Computed values

Crystal & Space group & Functional & Volume [Å³/atom] \\
\hline
ZrCuGe$_{2}$ (zirconium copper germanide) & P4/nmm, no. 129 & vdW-DF3-opt1 & 16 \\
CsLiCdSe$_{2}$ (cesium lithium cadmium selenide) & I$\bar{4}$m2, no. 119 & WC & 28 \\
Ni3Si & Pm-3m & r²SCAN-L & 11 \\
Mg2Cd3ZnTe6 & C222 & PBEsol & 33 \\
Tl$_{2}$SCl$_{6}$ & Immm, no. 71 & HISS & 26 \\
Ru$_{2}$CaBGe$_{2}$ & P4/mmm, no. 123 & PET-OMAD-S (machine-learned potential) & 15 \\
MgSnZn$_{2}$Te$_{4}$ (magnesium tin zinc telluride) & I$\bar{4}$, no. 82 & BEEF-vdW & 35 \\
intermetallic NbNi$_{2}$ & Immm, no. 71 & PET-OMat-S (machine-learned potential) & 13 \\